r2SCAN on HSE06 geometries gives selenium at the nitrogen position in 2H-AlN (charge 0, spin 1/2, about Cs symmetry, nucleus: Al with 4 N at 1.90 to 1.92 Å and 1 Al at 2.64 Å, 2.64 Å from the atom with the most spin, mean of 2 alike) a ²⁷Al C_Q of 2.25 MHz and a site spin magnetisation (Voronoi-cell integration) of 0.107 electrons. PBEsol on HSE06 geometries predicts that hafnium at the aluminum position complexed with silicon at the aluminum position in alpha-Al₂O₃ (space group R-3c) (charge -1, spin 1/2, about C3 symmetry, nucleus: Al with 6 O at 1.78 to 1.99 Å, 3.0 Å from the atom with the most spin, mean of 3 alike) (remark: this charge is never the stable one) has a ²⁷Al C_Q of -5.40 MHz and a site spin magnetisation (Voronoi-cell integration) of 0.003 electrons.